First-principles data

interstitial O at the asymmetric 53° grain boundary (12 -10 -2 3)/(-4 -6 10 13) in hcp Ru, site ranked 2 of 161 from the most stable by a learned potential, 0.77 solute atoms per nm²
functional: GGA-PBEsol
remark: not checked against measurements
solute energy relative to that at its most favourable site in bulk Ru (negative values indicate a segregation tendency): -2.64 eV